Calculated properties

Calculations on beta-BeO with SOGGA11 yield a median photon energy of the optical transitions of 14.03 eV.
Calculations on O substituting for C in 2H-SiC (P63mc) (1 in 18) with DFT (r2SCAN) yield a median photon energy of the optical transitions of 7.009 eV.
Calculations on BaAlSiH (P3m1) with DFT (r2SCAN) yield a median photon energy of the optical transitions of 3.099 eV.
Calculations on Au$_{2}$GeO$_{3}$ (Cc) with evGW0@PBEsol yield a median photon energy of the optical transitions of 7.184 eV.
With hybrid DFT (HSE06), we obtain for Cs2Rb4Au6Sb3As (Pm) a median photon energy of the optical transitions of 3.497 eV.
Calculations on pyrochlore Lu$_{2}$Zr$_{2}$O$_{7}$ with DFT (PBEsol) yield a median photon energy of the optical transitions of 8.264 eV and an orientationally averaged effective hole mass (harmonic average) of 1.216 m₀.
With mTASK, we obtain for MgAl$_{2}$GeN$_{4}$ (Amm2) a median photon energy of the optical transitions of 10.03 eV.
With GW (G₀W₀@r2SCAN), we obtain for YCuMo$_{2}$O$_{8}$ (P$\bar{1}$) a median photon energy of the optical transitions of 6.003 eV.
With DFT (PBEsol), we obtain for Cu2ZnGa2S5 (Cm) a median photon energy of the optical transitions of 5.090 eV.
With DFT (PBEsol), we obtain for Si$_{4}$As$_{3}$NO$_{2}$ (P1) a median photon energy of the optical transitions of 4.411 eV.
Calculations on orthorhombic SrZrO$_{3}$ (Pnma) with DFT (r2SCAN) yield a median photon energy of the optical transitions of 8.932 eV.
With SCAN+rVV10, we obtain for HfZrSi$_{2}$C$_{4}$ (P3m1) a median photon energy of the optical transitions of 4.080 eV.
With hybrid DFT (HSE06), we obtain for Ba$_{3}$SiS$_{3}$O$_{2}$ (Cmm2) a median photon energy of the optical transitions of 8.163 eV.
With r2SCAN0, we obtain for SnBiSe$_{3}$ (R$\bar{3}$) a median photon energy of the optical transitions of 4.613 eV.
With MGGAC, we obtain for cubic BAs (F-43m) a median photon energy of the optical transitions of 6.528 eV.
With hybrid DFT (HSE06), we obtain for SnTeO$_{5}$ (C2/c) a median photon energy of the optical transitions of 10.03 eV.